Q: What does HSE06 give for Vac_K× (9-fold site) in K3Ag2F7 (Ccce, orthorhombic) (24-atom supercell, elemental reference states) (remark: doubtful: it includes the strain energy of another functional's geometry)?
A: The defect formation energy is 4.44 eV.

Task: estimate the r²SCAN result for a EuPdP(11-20) slab (P63/mmc, hexagonal) (4.1 Å thick).
Answer: net magnetic moment μ 2.24 μB/atom

Q: What does r²SCAN give for Ta2V6Pd (Immm, orthorhombic)?
A: The crystallographic density D_x is 9.888 g/cm^3, the ⟨d_NN⟩ is 2.600 angstrom, the a-axis lattice constant is 3.113 angstrom, the lattice parameter b is 9.133 angstrom, the lattice constant c is 9.145 angstrom and the average distance between Ta and its 8 nearest neighbours is 2.715 angstrom.

Q: What does r²SCAN give for La2PbO5 (Pbam)?
A: The E_form is -2.71 eV/atom.

Task: estimate the r²SCAN result for Vac_As× (site 3 of 5) in In2Ga4PAs5 (Cm, monoclinic) (supercell size: 36 atoms) (remark: doubtful).
Answer: M_tot per cell 0.452 Bohr magnetons and largest on-site spin moment 0.047 Bohr magnetons

Task: estimate the r²SCAN result for MgAs3P (Pc, monoclinic).
Answer: E_form -0.31 eV/atom

Task: estimate the r²SCAN result for Na4Al2Sc2Te5Se3 (Cm, monoclinic).
Answer: E_form -1.20 eV/atom

Q: What does r²SCAN give for a Ta5Sb4(001) slab (I4/m, tetragonal) (7.0 Å thick)?
A: The specific surface energy is 1.77 J/m².

Q: What does GAM give for Sb substituting for Pt (site 1 of 2) in TiSn2Pt2Se10 (P3m1) (1 in 6) (remark: doubtful: it includes the strain energy of another functional's geometry)?
A: The substitutional energy is 0.52 eV.

Q: What does PBEsol give for Ge_C (site 2 of 8) in WSi7C8 (Pm, monoclinic) (1 in every 16 substituted)?
A: The substitutional energy is 3.82 eV.

Q: What does AM05 give for a HfV2O6(110) slab (C2/m, monoclinic) (9.7 Å thick) (remark: doubtful: it includes the strain energy of another functional's geometry)?
A: The specific surface energy is 0.88 J/m².

Q: What does SevenNet-0 (machine-learned potential) give for Ce_Ti in Cu3Au-type TiPt3 (1 in every 8 substituted)?
A: The substitutional energy is -0.24 eV.

Q: What does PBEsol give for Al3N2As (Cmc21, orthorhombic)?
A: The average electronic part of the relative permittivity is 7.788 and the long-wavelength index of refraction (isotropic average) is 2.791.

Task: estimate the PET-OMAD-S (machine-learned potential) result for Vac_Pt× in BaRhPt2Ga4 (R-3m, rhombohedral) (32-atom supercell, elemental reference states).
Answer: defect formation energy 1.87 eV

Task: estimate the HSE06 result for Ti_Y in MgY2Sn9 (P4/mmm, tetragonal) (1 in every 4 substituted).
Answer: substitutional energy 2.44 eV

Task: estimate the HSE06 result for PdRhRu12 (P2/m, monoclinic).
Answer: calculated band gap 0.00 eV

Q: What does r²SCAN give for Pd4SeS3 (P-1, triclinic)?
A: The crystallographic density D_x is 6.925 g/cm^3, the ⟨d_NN⟩ is 2.350 angstrom, the a-axis lattice constant is 6.510 angstrom, the lattice parameter b is 6.593 angstrom, the lattice constant c is 6.715 angstrom and the average distance between Se and its 4 nearest neighbours is 2.457 angstrom.

Task: estimate the LDA result for a Ni3ZnAl2(110) slab (P4/mmm, tetragonal) (8.1 Å thick).
Answer: electron work function 4.90 eV

Q: What does HSE06 give for Y5P4Sb (R-3m, rhombohedral) (remark: doubtful: it includes the strain energy of another functional's geometry)?
A: The E_form is -1.75 eV/atom.

Q: What does AM05 give for Vac_Sc× in ScCoCuSn (F-43m, cubic) (supercell size: 32 atoms)?
A: The near-Fermi-level density of states (DOS, window half-width ≈ 0.4 eV) is 0.782 states/eV per atom.

Q: What does rVV10 give for LiScI4 (C2/m, monoclinic)?
A: The volume per atom is 34.1 Å^3/atom.

Q: What does HSE06 give for Ti2TaSiGe5 (C2, monoclinic)?
A: The volume per atom is 15.4 Å^3/atom.

Task: estimate the r²SCAN result for a ScPtSn(10-10) slab (P63mc, hexagonal) (7.8 Å thick).
Answer: ⟨d_NN⟩ 2.688 angstrom, film thickness (nucleus to nucleus) 6.726 angstrom and shortest interatomic contact 2.629 angstrom

Task: estimate the PBEsol result for a VSn(10-10) slab (P6/mmm, hexagonal) (12.5 Å thick).
Answer: near-Fermi-level density of states (DOS, window half-width ≈ 0.2 eV) 0.814 states/eV per atom